Relaxed structures from a DFT study of the reaction IrCl(CO)* → IrCl* + CO* on Si-terminated IrSi(011) (axes b < a < c) precovered with 2.5 Cl per nm²

They can include metastable forms and reference structures, such as a clean host or a free molecule. Learned potentials proposed many of the starting structures, and made any amorphous part.

A slab (Cl4Ir48Si48), relaxed in rev-vdW-DF2 with the first 48 atoms held:
100
Lattice="13.176 0 0 -5.5698 11.9409 0 0 0 25" pbc="T T F"
Si 6.923 2.416 6
Si -0.296 2.818 6
Si 2.237 5.401 6
Si 8.194 5.803 6
Si -2.449 8.386 6
Si 3.507 8.788 6
Si 6.04 11.371 6
Si -1.179 11.774 6
Ir 0.398 0.6 6.788
Ir 4.62 2.107 6.788
Ir 8.888 3.585 6.788
Ir -0.066 5.092 6.788
Ir 4.201 6.571 6.788
Ir 8.423 8.078 6.788
Ir -0.485 9.556 6.788
Ir 3.737 11.063 6.788
Ir 6.696 0.194 7.05
Ir 10.963 1.672 7.05
Ir 2.009 3.179 7.05
Ir 6.277 4.657 7.05
Ir -2.677 6.164 7.05
Ir 1.59 7.643 7.05
Ir 5.812 9.15 7.05
Ir -3.096 10.628 7.05
Si 2.703 0.961 7.837
Si 8.66 1.364 7.837
Si 11.193 3.947 7.837
Si 3.973 4.349 7.837
Si 6.506 6.932 7.837
Si -0.713 7.334 7.837
Si 1.82 9.917 7.837
Si 7.777 10.319 7.837
Si 12.434 0.724 8.916
Si 5.215 1.126 8.916
Si 7.747 3.709 8.916
Si 0.528 4.111 8.916
Si 3.061 6.694 8.916
Si 9.018 7.096 8.916
Si -1.625 9.68 8.916
Si 4.331 10.082 8.916
Ir 10.131 0.415 9.704
Ir 1.222 1.894 9.704
Ir 5.444 3.401 9.704
Ir 9.712 4.879 9.704
Ir 0.758 6.386 9.704
Ir 5.025 7.864 9.704
Ir -3.929 9.371 9.704
Ir 0.339 10.849 9.704
Ir 7.512 1.502 9.879
Ir -1.377 2.97 9.907
Ir 2.826 4.482 9.895
Ir 7.118 5.951 9.886
Ir -1.859 7.47 9.883
Ir 2.43 8.939 9.902
Ir 6.638 10.46 9.892
Ir -2.26 11.923 9.9
Si 3.518 2.267 10.725
Si 9.499 2.649 10.729
Si -1.182 5.256 10.724
Si 4.824 5.626 10.719
Si 7.313 8.236 10.715
Si 0.128 8.622 10.728
Si 2.626 11.226 10.712
Si -4.556 11.601 10.743
Si 0.099 2.126 11.886
Si 6.104 2.516 11.918
Si 8.629 5.09 11.915
Si 1.442 5.463 11.887
Si 3.935 8.068 11.922
Si -3.239 8.462 11.886
Si -0.75 11.063 11.923
Si 5.256 11.453 11.887
Ir 6.862 0.284 12.507
Ir 2.173 3.252 12.535
Ir 6.288 4.851 12.52
Ir -2.517 6.254 12.53
Ir 1.596 7.805 12.531
Ir 5.969 9.235 12.511
Ir 10.956 1.847 12.561
Ir -3.086 10.792 12.58
Ir 3.688 5.829 12.738
Ir 3.296 10.267 12.744
Ir 4.202 1.331 12.751
Ir 8.365 2.875 12.757
Ir -0.515 4.306 12.763
Ir 7.977 7.283 12.753
Ir -0.991 8.842 12.766
Ir 7.493 11.834 12.807
Si 9.078 0.621 13.406
Si 1.875 1.057 13.406
Si -0.286 6.598 13.41
Si 8.193 9.565 13.4
Si 4.405 3.625 13.599
Si 10.348 4.025 13.605
Si 5.668 6.992 13.595
Si 0.995 9.994 13.588
Cl 4.602 3.514 15.663
Cl 10.188 4.202 15.671
Cl 5.527 7.221 15.654
Cl 0.868 10.166 15.657
